First-principles data

| crystal | symmetry | case | functional | remark | result |
|---|---|---|---|---|---|
| MgZr3C2 | P63/mmc | - | DFT-PBEsol | - | average DOS within approximately ±0.4 eV of the Fermi level 0.567 states/eV per atom |
| In2Ga4Te5Se | - | Sb substituting for Te (site 3 of 5) in a sheet, 1 in 15 | DFT-HSE06 | doubtful | CBM depth below vacuum 5.3 eV |
| TaWMo | I4mm | (110) surface, 13.5 Å film | DFT (LDA) | - | work function Φ 4.5 eV |
| Cs$_2$SrMgBi$_2$ | P-4m2 | Ag$_\text{Mg}$, substituted fraction x = 1/4 | M05 | doubtful: a hybrid seldom loses a moment, so this one has probably kept a false state from its start | theoretical largest eigenvalue gap in the neighborhood of the Fermi level 0.918 eV; theoretical gap between the highest occupied and lowest unoccupied levels 0.000 eV; total spin moment per cell 0.000 μB; max. atomic spin moment m$_s$ 0.000 μB |